Computed values

| Crystal | Symmetry | Functional | V/N [Å³ per atom] |
|---|---|---|---|
| Ni3PtO8 | P-3m1 | r²SCAN+rVV10 | 10 |
| Ba3Sr2SnS6 | C2 | HSE06 | 30 |
| La2TiZnBi2O2 | P-4m2 | r2SCAN | 22 |
| Pb6Se5S | P-62m | r²SCAN0 | 29 |